cadmium telluride, As-for-Te substitution (As_Te) by DFT-HSE06 -> nearest-neighbor As-Cd distance (charge state 0) 2.61 Å, As displacement from the ideal lattice site, charge state 0 0.02 Å